Compound	Symmetry	System	Functional	Remark	Formation energy E_f [eV]
AgGaO2	P3m1	Vac_Ag^{×} defect, 36 atoms per supercell, pure elements as reference	DFT-r2SCAN	-	1.13
In2AlN3	P3m1	In_Al^{×} defect (site 2 of 2), 36 atoms per supercell, pure elements as reference	DFT-r2SCAN	-	2.26
PdNi3Si4	Pm	Vac_Si^{×} defect (site 2 of 4), 32 atoms per supercell, pure elements as reference	SevenNet-0 (machine-learned potential)	-	1.16
Hf2ZrSe6	C2/m	neutral Zr-on-Hf antisite, 27-atom cell, from the pure elements	DFT (LDA)	doubtful: it includes the strain energy of another functional's geometry	-0.14